{"compound": "ScVRu2", "space_group": "#225", "method": "r²SCAN", "nearest neighbours (Sc–Ru) [Å]": 2.67, "nearest neighbours (V–Ru) [Å]": 2.67}
{"compound": "Rb2SbOF5", "space_group": "#107", "method": "r²SCAN", "electron density of states mass [m_e]": 0.76, "effective density of conduction states at 300 K [per cm³]": 1.7e+19, "distance to the next conduction band [eV]": 3.67, "hole mass [m_e]": 6.6, "hole density of states mass [m_e]": 19, "effective density of valence states at 300 K [per cm³]": 2.1e+21}